| Formula | Symmetry | System | Functional | Remark | Result |
|---|---|---|---|---|---|
| Ga2MgSe2Te2 | C2 | - | PET-OMat-S+D3(BJ) (machine-learned potential) | - | formation energy -0.59 eV/atom |
| CrHfCN | Cm | neutral C vacancy, 32-atom cell | HSE06 hybrid DFT | doubtful: the moment doesn't fit the electron count, so bands are partly filled on this k-mesh | net spin moment of the cell 1 μB; largest spin moment on one atom 3.125 μB |
| WBaO4 | P2_1/m | N substituting for O (NO) (site 2 of 3), substitution level 1/16 | DFT (PBEsol) | - | net spin moment of the cell 1 μB; largest spin moment on one atom 0.398 μB |
| BiCs2F6(10-10) | P-3m1 | thickness t = 16.8 Å | DFT-LDA | doubtful: the average over energy may be far from the value at the Fermi level itself, and can even change the other way | density of states within about 0.2 eV of the Fermi level 0.560 states/eV per atom |
| HgCd2Se2Te(11-20) | P3m1 | thickness t = 6.6 Å | DFT (PBEsol) | - | computed smallest direct gap 1.202 eV |
| Na2PSe3 | Cmce | - | r2SCANh | - | computed widest gap near the Fermi level 2.813 eV; computed gap between filled and empty levels 2.813 eV |
| Ga2MgGeN4(1 0 0) | I-42m | thickness t = 9.2 Å | PBEsol+D3 | doubtful: it includes the strain energy of another functional's geometry | surface energy 3.48 J/m2 |
| Ga5CuTe8 | P-42m | neutral Cu on the Ga site (CuGa) (site 1 of 2), pure-element reservoirs, 28-atom supercell | DFT (PBEsol) | - | formation energy 0.74 eV |
| Bi3Ca5O | Fmmm | W substituting for Bi (WBi) (9-fold site), substitution level 1/12 | HSE12s | - | density of states within about 0.4 eV of the Fermi level 0.249 states/eV per atom |
| PbCs2GeSb2 | Cm | - | r2SCAN meta-GGA | - | hole mass (harmonic mean over directions) 0.256 m_e; energy of mixing from CsGeSb and CsPbSb in the P63mc structure 15.77 meV/atom |
| SnNbTiHf(1 1 0) | P4mm | thickness t = 4.9 Å | DFT (PBEsol) | - | density of states within about 0.2 eV of the Fermi level 1.353 states/eV per atom |
| RhFe2Cr | I4/mmm | - | DFT (PBEsol) | doubtful; without LO-TO splitting | highest zone-center phonon frequency 263 cm-1 |
| Zn3Ni2PtZr3 | P-62m | - | HSE06 hybrid DFT | doubtful: it includes the strain energy of another functional's geometry | formation energy -0.57 eV/atom |
| HgZnCuBSe4 | C2 | - | DFT (PBEsol) | - | volume 20.5 Å³/atom |
| Ca2Cs2PAs | P4mm | neutral Cs vacancy (VCs) (next to 2 As, 4 Ca, 4 Cs and 4 P), supercell of 48 atoms | r2SCAN meta-GGA | - | computed widest gap near the Fermi level 2.067 eV; computed gap between filled and empty levels 0.000 eV |
| Te2P2S | C2/m | - | HSE06+D3(BJ) | - | volume 21.4 Å³/atom |